With r²SCAN molecular dynamics, we obtain for the recoil ejection of GeO from the surface of bare p(2×2) buckled-dimer (100) surface of germanium modified by adding 6.3 oxygen atoms per square nanometer (kick along the outward normal to the group GeO as a whole with ligands that it shared with its neighbours, which has 1 Ge-O and 1 O-Ge bonds to the surface and whose Ge is outermost, 1.28 nm² cell at 0 K, one trajectory after a recoil of 7.037 eV) a normal kinetic energy of GeO at 14.9 fs of 5.01 eV, a normal kinetic energy of GeO at 32.14 fs of 2.63 eV, a normal kinetic energy of GeO at 56.14 fs of 1.51 eV, a normal kinetic energy of GeO at 86.14 fs of 0.94 eV, a normal kinetic energy of GeO at 125.14 fs of 0.63 eV and a normal kinetic energy of GeO at 170.14 fs of 0.49 eV.